Computed values

ordered Ga₀.₂Al₀.₈P (I4̄m2) by WC (remark: doubtful) -> electron band mass 0.32 mₑ
InNiY₂ (P4/mmm) by r²SCAN (remark: doubtful) -> phonon-limited resistivity along the c axis at 300 K 30.77 micro-ohm cm
zinc-blende aluminum monophosphide, -1% strain applied along the [110] axis by r²SCAN -> wavenumber of the lowest-lying optical phonon at the Brillouin zone centre (negative if imaginary) 440.8 1/cm, average lattice thermal conductivity at 300 K 109.8 W/m-K, Tr(κ_L)/3 at 300 K with zero isotopic mass variance 109.8 W/m-K [experiment: unstrained AlP (zincblende, F-43m): thermal conductivity = 90 W/(m K) (298 K)]
B1 magnesium monoxide, +1% strain applied along the [001] axis by evGW0@r2SCAN -> theoretical E_g 8.10 eV [experiment: unstrained MgO (Fm-3m): band gap = 7.8 eV (direct)]
ZrAl₂MgO₆ (P3̄m1) by GGA-PBEsol -> formation energy per atom -2.97 eV/atom
NaIBr₂ (R3̄m) by r²SCAN -> density 3.455 g/cc, average distance from each atom to its closest neighbor 2.791 angstrom, lattice parameter a 4.553 angstrom, length of lattice vector c 24.87 angstrom, average distance from the Na site to its 6 nearest neighbors 2.988 angstrom
Ag₂LuLaO₂ (Imma) by HSE -> density of states N(E) averaged over approximately E_F ± 0.4 eV 0.195 states/eV per atom, highest Γ-point phonon frequency of the simulation cell 584.1 1/cm
AlAgMgTe₃ (Cm) by SCAN -> electron band mass 0.17 mₑ
MgMoTeO6 (P312) by LDA+U -> theoretical minimum direct band gap 1.487 eV
Cu2SnSiO6 (Pmm2), +1.5% shear strain between [100] and [010] by HSE (remark: not the ground state) -> maximum site-projected spin moment 0.773 Bohr magnetons, E(ε) − E(0) 0.160 meV/atom, shear stress σ_s 0.256 GPa
Li₃BrICl (Cc), (100) in-plane biaxial strain of +0.75% by GGA-PBEsol -> E(ε) − E(0) 0.309 meV/atom, average in-plane stress (tensile positive) 0.261 GPa
AlCd₂Ca₃ (P4/mmm), with the lattice vectors of Ca₃Mg₂Al by r²SCAN -> ρ_0λ along c 13.09 10⁻¹⁶ Ω m²